DFT results

- Pt-Au-Cu compound PtAu<sub>2</sub>Cu<sub>4</sub> in I4/mmm, no. 139, neutral Cu<sub>i</sub>, vs. pure elements, 28 atoms/cell: DFT-LDA (remark: doubtful: it includes the strain energy of another functional's geometry) E<sub>f</sub> -1.0 eV